DFT results

Task: estimate the r2SCAN + spin-orbit coupling result for SrMoO4 (space group C2/m).
Answer: VB spin splitting 0.00 meV, k-linear spin-splitting coefficient of the valence band 0.00 eV Å, magnitude of the conduction-band spin splitting 0.00 meV and conduction band spin splitting parameter αc 0.00 eV Å

Task: estimate the r2SCAN + spin-orbit coupling result for K2AgAlH6 (space group I4/mmm).
Answer: VB spin splitting 0.00 meV, k-linear spin-splitting coefficient of the valence band 0.00 eV Å, magnitude of the conduction-band spin splitting 0.00 meV and conduction band spin splitting parameter αc 0.00 eV Å

Q: What does r2SCAN + spin-orbit coupling give for tetragonal CsLi2SeBr (space group I4mm)?
A: The VB spin splitting is 0.00 meV and the magnitude of the conduction-band spin splitting is 0.00 meV.

Task: estimate the r2SCAN + spin-orbit coupling result for orthorhombic Rb2AgVSe4 (space group Fddd).
Answer: VB spin splitting 0.00 meV, k-linear spin-splitting coefficient of the valence band 0.00 eV Å, magnitude of the conduction-band spin splitting 0.00 meV and conduction band spin splitting parameter αc 0.00 eV Å

Q: What does r2SCAN + spin-orbit coupling give for Cu3TaTeSe2S (space group Cm)?
A: The VB spin splitting is 0.00 meV, the k-linear spin-splitting coefficient of the valence band is 0.11 eV Å, the magnitude of the conduction-band spin splitting is 26 meV and the conduction band spin splitting parameter αc is 0.38 eV Å.

Q: What does r2SCAN + spin-orbit coupling give for rhombohedral SrSiF6 (space group R-3m)?
A: The VB spin splitting is 0.00 meV, the k-linear spin-splitting coefficient of the valence band is 0.00 eV Å, the magnitude of the conduction-band spin splitting is 0.00 meV and the conduction band spin splitting parameter αc is 0.00 eV Å.

Task: estimate the r2SCAN + spin-orbit coupling result for monoclinic CaPb2O2Cl2 (space group C2/m).
Answer: VB spin splitting 0.00 meV, k-linear spin-splitting coefficient of the valence band 0.00 eV Å, magnitude of the conduction-band spin splitting 0.00 meV and conduction band spin splitting parameter αc 0.00 eV Å

Q: What does r2SCAN + spin-orbit coupling give for CsHgAuSe2 (space group Cmme)?
A: The VB spin splitting is 0.00 meV, the k-linear spin-splitting coefficient of the valence band is 0.00 eV Å, the magnitude of the conduction-band spin splitting is 0.00 meV and the conduction band spin splitting parameter αc is 0.00 eV Å.

Task: estimate the r2SCAN + spin-orbit coupling result for CdZnS2 (space group R3m).
Answer: VB spin splitting 0.00 meV and magnitude of the conduction-band spin splitting 0.00 meV

Task: estimate the r2SCAN + spin-orbit coupling result for orthorhombic FrCeAuS3 (space group Cmcm).
Answer: VB spin splitting 0.00 meV, k-linear spin-splitting coefficient of the valence band 0.00 eV Å, magnitude of the conduction-band spin splitting 0.00 meV and conduction band spin splitting parameter αc 0.00 eV Å

Q: What does r2SCAN + spin-orbit coupling give for monoclinic C9H14N4O4 (space group P2_1)?
A: The VB spin splitting is 4 meV and the magnitude of the conduction-band spin splitting is 0.00 meV.

Task: estimate the r2SCAN + spin-orbit coupling result for tetragonal KBe4P3 (space group P4/mmm).
Answer: VB spin splitting 0.00 meV, k-linear spin-splitting coefficient of the valence band 0.00 eV Å, magnitude of the conduction-band spin splitting 0.00 meV and conduction band spin splitting parameter αc 0.00 eV Å

Task: estimate the r2SCAN + spin-orbit coupling result for orthorhombic LaPoI (space group Pmmn).
Answer: VB spin splitting 0.00 meV, k-linear spin-splitting coefficient of the valence band 0.00 eV Å, magnitude of the conduction-band spin splitting 0.00 meV and conduction band spin splitting parameter αc 0.00 eV Å

Task: estimate the r2SCAN + spin-orbit coupling result for monoclinic BaLaAgO3 (space group P2_1/m).
Answer: VB spin splitting 0.00 meV, k-linear spin-splitting coefficient of the valence band 0.00 eV Å, magnitude of the conduction-band spin splitting 0.00 meV and conduction band spin splitting parameter αc 0.00 eV Å

Q: What does r2SCAN + spin-orbit coupling give for orthorhombic LiSrN (space group Pnma)?
A: The VB spin splitting is 0.00 meV, the k-linear spin-splitting coefficient of the valence band is 0.00 eV Å, the magnitude of the conduction-band spin splitting is 0.00 meV and the conduction band spin splitting parameter αc is 0.00 eV Å.

Q: What does r2SCAN + spin-orbit coupling give for monoclinic SrSi(AsO4)2 (space group C2/m)?
A: The VB spin splitting is 0.00 meV, the k-linear spin-splitting coefficient of the valence band is 0.00 eV Å, the magnitude of the conduction-band spin splitting is 0.00 meV and the conduction band spin splitting parameter αc is 0.00 eV Å.